DFT results

We ran r2SCAN+rVV10 on antiperovskite Sr3SnO [Pm-3m, no. 221] (calculated at 300 K) and found that its phonon frequency below which 50% of the heat is carried is 63 cm^-1 and its phonon frequency below which 90% of the heat is carried is 144 cm^-1.